AlGaCa₆ (I4/mmm, tetragonal)
functional: vdW-DF3-opt1
remark: doubtful: it includes the strain energy of another functional's geometry
energy of formation: -0.19 eV per atom

PdPt₅S₁₂ (C2/m, monoclinic)
functional: rev-vdW-DF2
energy of formation: -0.45 eV per atom

Ir₃Nb₂Mg (P4/mmm, tetragonal)
functional: r2SCAN+SOC
remark: doubtful: it includes the strain energy of another functional's geometry
energy of formation: -0.54 eV per atom

Ir3RhAl4 (I4/mmm)
functional: r²SCAN
energy of formation: -1.07 eV per atom

Al₉PdAg₅ (R3, rhombohedral)
functional: r2SCAN+SOC
remark: doubtful: it includes the strain energy of another functional's geometry
energy of formation: -0.11 eV per atom

SnBa₂Te₃ (C2/c, monoclinic)
functional: WC
remark: doubtful: it includes the strain energy of another functional's geometry
energy of formation: -1.32 eV per atom

ZnHg₂Cd₂S₅ (I4̄m2, tetragonal)
functional: SevenNet-l3i5+D3(BJ) (machine-learned potential)
energy of formation: -0.52 eV per atom

Ta2RuCo3Ni2 (Cmmm)
functional: rev-vdW-DF2
remark: doubtful: it includes the strain energy of another functional's geometry
energy of formation: -0.29 eV per atom